r2SCAN run on HfAuAl [P31m], neutral He at an interstitial site (Heᵢ), 27-atom supercell finished: displacement d_max of the most displaced host atom = 0.360 Å
PBEsol run on Mn2Te3 [P63/mcm] finished: mean atomic volume = 21.9 Å³/atom
HSE06 run on LaIrRhSb2 [P4/nmm], (100) surface, 9.1 Å film finished: workfunction = 4.08 eV
r2SCAN run on fluorite-type NiSi₂ finished: N(E) within ~0.2 eV of E_F = 0.272 states/eV per atom, mean Fermi speed = 6.645 10⁵ m/s
r2SCAN run on InGa₄ScN₆ [Pmm2] finished: mean atomic volume = 12.6 Å³/atom
r2SCAN run on Ta₈W [I4/mmm], neutral H at an interstitial site (Hᵢ), 27-atom supercell, W-rich conditions finished: E_f = -0.48 eV
PBEsol run on Ti3S [Cmcm], P substituting for S, 1 in 6 finished: N(E) within ~0.4 eV of E_F = 0.839 states/eV per atom
SevenNet-0 (machine-learned potential) run on HfTi₅N₄O₆ [Cm], S substituting for N (SN) (site 1 of 4), site fraction 1/12 finished: substitutional energy = 0.89 eV
SOGGA run on Sc4CSe3 [Cmmm], neutral C vacancy, 32-atom cell finished: N(E) within ~0.4 eV of E_F = 0.421 states/eV per atom
PBEsol run on Nb₃AlC₂N₂ [P3m1], neutral missing C atom (VC) (site 1 of 2), 32-atom host supercell, chemical potentials taken from the elemental phases finished: E_f = 0.61 eV
revTPSS run on PoHgSe2 [C2/m], sheet, 3 layers finished: hole effective mass m_h* harmonically averaged over directions = 0.625 m₀
HSE06 run on In3BN4 [P63mc] finished: theoretical largest energy gap near the Fermi level = 1.172 eV, theoretical electronic gap between occupied and empty levels = 1.172 eV
vdW-DF-cx run on TaW2 [P63/mmc] finished: mean atomic volume = 17.1 Å³/atom
vdW-DF3-opt1 run on BeCu₂SiTe₄ [I4̄2m] (remark: doubtful: it includes the strain energy of another functional's geometry) finished: E_form = -0.09 eV atom⁻¹
r²SCAN+rVV10 run on MnPd4Pt [C2/m] (remark: not the ground state) finished: mean atomic volume = 14.8 Å³/atom
r2SCAN run on Nb3Cr [C2/m] finished: mean atomic volume = 16.4 Å³/atom
r²SCAN+D3(BJ)-ATM run on Cd4AsSe2I [I-42m], Te substituting for Se, 1 in 8 finished: theoretical largest energy gap near the Fermi level = 0.896 eV, theoretical electronic gap between occupied and empty levels = 0.896 eV
OFR2 run on ScAuGa [P31m] finished: N(E) within ~0.4 eV of E_F = 0.324 states/eV per atom
PBEsol run on Nb3Mo4 [R3m], neutral Mo vacancy (next to 7 Mo and 7 Nb), 28-atom cell finished: N(E) within ~0.4 eV of E_F = 0.774 states/eV per atom
HLE17 run on Hf₂Rh₂Au [P4/mbm] finished: theoretical energy band gap = 0.00 eV
PET-OMat-S (machine-learned potential) run on In₄AlAs₅ [Cm], neutral Al-on-In antisite (AlIn) (site 1 of 2), 30-atom host supercell, chemical potentials taken from the elemental phases finished: E_f = -0.43 eV
LDA run on KAuCdSe2 [P-1], neutral Au interstitial, 30-atom cell, from the pure elements (remark: doubtful: it includes the strain energy of another functional's geometry) finished: E_f = 1.66 eV
r2SCAN run on SnGe₁₂Si₃ [Pm], In substituting for Ge (InGe) (site 12 of 12), site fraction 1/24 (remark: doubtful) finished: cell spin magnetic moment = 0.097 μ_B, maximum local spin moment = 0.007 μ_B
r2SCAN run on MgZnIn4O8 [R3m], neutral O interstitial, 28-atom cell finished: theoretical largest energy gap near the Fermi level = 1.177 eV, theoretical electronic gap between occupied and empty levels = 1.177 eV